α-cristobalite SiO2(101) with 4.9 Cl per nm², etch step (*O)3SiCl + Cl2(g) → (*O)2SiCl2 + *OCl (Cl2 breaking the Si-O back bond), 1.63 nm² cell; r2SCAN+rVV10 (remark: charges from the smooth valence density); Bader charge of the reacting O atom at the transition state -1.15 e; Bader charge of the reacting Si atom at the transition state 3.06 e
uncovered (10-10) face of ZnO in the wurtzite structure, reaction TiCl3* → TiCl2* + Cl* (further dissociation; following TiCl4 → TiCl3* + Cl*; the grafted Ti is bonded to two O of the surface), surface supercell of 1.34 nm²; r2SCAN+rVV10; Bader charge of the reacting O atom at the transition state -1.28 e; Bader charge of the reacting Ti atom at the transition state 2.21 e; Bader charge of the reacting Cl atom at the transition state -0.64 e
hydroxylated β-Ga2O3(010), with 5.8 terminal OH and 5.8 bridging OH per nm², reaction O-H* + O-GaCl2* → (O)2GaCl* + HCl (later ligand exchange; following O-H* + GaCl3 → O-GaCl2* + HCl; the grafted Ga is bonded to one O and two OH of the surface), 1.37 nm² cell; r2SCAN+rVV10 (remark: the saddle may be that of another motion); Bader charge of the reacting O atom at the transition state -1.27 e; Bader charge of the reacting H atom at the transition state 0.34 e; Bader charge of the reacting Cl atom at the transition state -0.33 e
hydroxylated monoclinic HfO2(001), with 7.6 bridging OH per nm², reaction O-H* + O-Zr(NMe2)3* → (O)2Zr(NMe2)2* + HNMe2 (later ligand exchange; following O-H* + Zr(NMe2)4 → O-Zr(NMe2)3* + HNMe2; the grafted Zr is bonded to two O and one OH of the surface), 1.06 nm² cell; r2SCAN+rVV10 (remark: charges from the smooth valence density); Bader charge on the reacting O atom in the transition state -1.35 e; Bader charge on the reacting H atom in the transition state 0.60 e; Bader charge on the reacting Zr atom in the transition state 2.53 e; Bader charge on the reacting N atom in the transition state -1.30 e
bare monoclinic ZrO2(-111), reaction SiCl3* → SiCl2* + Cl* (further dissociation; following Si2Cl6 → SiCl3* + SiCl3*; the grafted Si is bonded to one O of the surface; SiCl3 = trichlorosilyl), 1.33 nm² cell; r2SCAN+rVV10 (remark: the saddle covers only part of the step); Bader charge of the reacting O atom at the transition state -1.41 e; Bader charge of the reacting Zr atom at the transition state 2.65 e; Bader charge of the reacting Si atom at the transition state 3.08 e; Bader charge of the reacting Cl atom at the transition state -0.75 e